First-principles data

We ran DFT (r2SCAN) on NaCl-type GaN with 16.7% Mg and 16.7% Hf substitution on the cation sublattice (fully relaxed, single Ga₃₂Mg₈Hf₈N₄₈ SQS) (remark: the same calculation in r2SCAN+rVV10 missed its lab check) and found that its energy relative to the wurtzite phase is 449.5 meV per formula unit.
When NaCl-type AlN with 25% Mg and 25% Hf substitution on the cation sublattice (fully relaxed, single Al₂₄Mg₁₂Hf₁₂N₄₈ SQS) is calculated with r2SCAN+rVV10 (remark: this method missed its lab check), the energy relative to the wurtzite phase is 12.1 meV per formula unit.
When rock salt Al0.83Sc0.17N with Ga on 16.7% of the cation sites (stress-free, one quasi-random Al32Sc8Ga8N48 cell) is calculated with DFT (LDA) (remark: the same calculation in r2SCAN+rVV10 missed its lab check), the energy relative to the wurtzite phase is 210.0 meV per formula unit.
When rock salt AlN with Mg on 25% of the cation sites and Ti on 25% of the cation sites (stress-free, one quasi-random Al24Mg12Ti12N48 cell) is calculated with DFT (PBEsol) (remark: the same calculation in r2SCAN+rVV10 missed its lab check), the energy relative to the wurtzite phase is -49.8 meV per formula unit.
We ran DFT (r2SCAN) on rock salt Ga0.75Sc0.25N with Y on 12.5% of the cation sites (stress-free, one quasi-random Ga30Sc12Y6N48 cell) (remark: the same calculation in r2SCAN+rVV10 missed its lab check) and found that its energy relative to the wurtzite phase is 398.1 meV per formula unit.
We ran DFT (r2SCAN) on layered hexagonal (held flat) GaN with In on 50% of the cation sites (stress-free, one quasi-random Ga24In24N48 cell) (remark: not checked against measurements) and found that its energy relative to the wurtzite phase is 379.8 meV per formula unit.
When zinc and titanium co-doped GaN, hexagonal BN-like polymorph with planarity enforced, 16.7% and 16.7% of cation sites respectively (fully relaxed, single Ga₃₂Zn₈Ti₈N₄₈ SQS) is calculated with DFT (LDA) (remark: not checked against measurements), the energy relative to the wurtzite phase is 293.9 meV per formula unit.
When zinc blende AlN doped with 16.7% In on the cation sites (fully relaxed, single Al₄₀In₈N₄₈ SQS) is calculated with r2SCAN+rVV10 (remark: not checked against measurements), the energy relative to the wurtzite phase is -13.2 meV per formula unit.
We ran r2SCAN+rVV10 on cubic rocksalt (B1) GaN with 8.33% scandium substitution on the cation sublattice (fully relaxed, single Ga₄₄Sc₄N₄₈ SQS) (remark: this method missed its lab check) and found that its energy relative to the wurtzite phase is 735.9 meV per formula unit.
When NaCl-type GaN with 25% Mg and 25% Ti substitution on the cation sublattice (fully relaxed, single Ga₂₄Mg₁₂Ti₁₂N₄₈ SQS) is calculated with DFT (LDA) (remark: the same calculation in r2SCAN+rVV10 missed its lab check), the energy relative to the wurtzite phase is 209.7 meV per formula unit.
When cubic rocksalt (B1) ZnO with 4.17% cadmium substitution on the cation sublattice (fully relaxed, single Zn₄₆Cd₂O₄₈ SQS) is calculated with r2SCAN+rVV10 (remark: this method missed its lab check), the energy relative to the wurtzite phase is 148.7 meV per formula unit.
When zinc blende AlN co-doped with 8.33% Ca and 8.33% Ge on the cation sites (fully relaxed, single Al₄₀Ca₄Ge₄N₄₈ SQS) is calculated with DFT (LDA) (remark: not checked against measurements), the energy relative to the wurtzite phase is 30.6 meV per formula unit.
When zinc blende GaN with compensating cation and N vacancies on 4.17% and 4.17% of their respective sites (Ga₄₆N₄₆ supercell, zero stress) is calculated with DFT (LDA) (remark: not checked against measurements), the energy relative to the wurtzite phase is 24.6 meV per formula unit.
We ran DFT (LDA) on zinc-blende-type AlN alloyed with Si, with cation-site fractions of 6.25% Si and 2.08% compensating vacancies (fully relaxed, single Al₄₄Si₃N₄₈ SQS) (remark: not checked against measurements) and found that its energy relative to the wurtzite phase is 48.7 meV per formula unit.
When rock salt GaN with Mg on 25% of the cation sites and Hf on 25% of the cation sites (stress-free, one quasi-random Ga24Mg12Hf12N48 cell) is calculated with DFT (r2SCAN) (remark: the same calculation in r2SCAN+rVV10 missed its lab check), the energy relative to the wurtzite phase is 234.1 meV per formula unit.
We ran HSE06 on r2SCAN+rVV10 geometries on Nd-doped layered hexagonal GaN (33.3% of cation sites, layers held flat) (fully relaxed, single Ga₃₂Nd₁₆N₄₈ SQS) (remark: not checked against measurements) and found that its energy relative to the wurtzite phase is 288.2 meV per formula unit.
We ran DFT (PBEsol) on cubic rocksalt (B1) Al₀.₇₅Sc₀.₂₅N doped with titanium on 12.5% of the cation sites, charge-balanced by vacancies on 4.17% of the cation sites (fully relaxed, single Al₂₈Sc₁₂Ti₆N₄₈ SQS) (remark: the same calculation in r2SCAN+rVV10 missed its lab check) and found that its energy relative to the wurtzite phase is -31.5 meV per formula unit.
We ran DFT (LDA) on cubic rocksalt (B1) AlN with 8.33% indium substitution on the cation sublattice (fully relaxed, single Al₄₄In₄N₄₈ SQS) (remark: the same calculation in r2SCAN+rVV10 missed its lab check) and found that its energy relative to the wurtzite phase is 300.9 meV per formula unit.
We ran r2SCAN+rVV10 on cubic (zinc blende) Al₀.₆₇Sc₀.₃₃N with 6.25 cation% substitutional Ca and compensating N vacancies (2.08% of N sites) (fully relaxed, single Al₂₉Sc₁₆Ca₃N₄₇ SQS) (remark: not checked against measurements) and found that its energy relative to the wurtzite phase is 138.6 meV per formula unit.
We ran DFT (r2SCAN) on cubic rocksalt (B1) GaN doped with hafnium on 18.8% of the cation sites, charge-balanced by vacancies on 6.25% of the cation sites (fully relaxed, single Ga₃₆Hf₉N₄₈ SQS) (remark: the same calculation in r2SCAN+rVV10 missed its lab check) and found that its energy relative to the wurtzite phase is 469.3 meV per formula unit.
We ran DFT (r2SCAN) on cubic rocksalt (B1) AlN with 6.25% boron substitution on the cation sublattice (fully relaxed, single Al₄₅B₃N₄₈ SQS) (remark: the same calculation in r2SCAN+rVV10 missed its lab check) and found that its energy relative to the wurtzite phase is 392.9 meV per formula unit.
When cubic rocksalt (B1) ZnO with 4.17% calcium substitution on the cation sublattice (fully relaxed, single Zn₄₆Ca₂O₄₈ SQS) is calculated with r2SCAN+rVV10 (remark: this method missed its lab check), the energy relative to the wurtzite phase is 131.4 meV per formula unit.
We ran r2SCAN+rVV10 on cubic rocksalt (B1) GaN with 41.7% scandium substitution on the cation sublattice (fully relaxed, single Ga₂₈Sc₂₀N₄₈ SQS) (remark: this method missed its lab check) and found that its energy relative to the wurtzite phase is 258.8 meV per formula unit.
When zinc blende GaN doped with 41.7% Gd on the cation sites (fully relaxed, single Ga₂₈Gd₂₀N₄₈ SQS) is calculated with DFT (PBEsol) (remark: not checked against measurements), the energy relative to the wurtzite phase is 68.0 meV per formula unit.